Calculated properties

## reaction Ir(acac)(CO)2* + H* → Ir(CO)2* + Hacac* on Ir(211) precovered with 5.5 H per nm², 1.82 nm² cell, Hacac: acetylacetone (enol), acac: acetylacetonate
RPBE//rev-vdW-DF2 results
remark: an adsorbed state may be short-lived; the barrier may be too low, as DFT didn't follow the whole path; DFT didn't follow the whole path
activation energy relative to the separately adsorbed reactants: 0.76 eV